Computed values

HSE06 run on BN (F-43m), C on N's site next to O on N's site, charge +1, spin 1/2, about C1 symmetry finished: net spin on all the B atoms = 0.20 electrons, net spin on all the C atoms = 0.36 electrons, net spin on all the N atoms = 0.44 electrons, net spin on all the O atoms = 0.00 electrons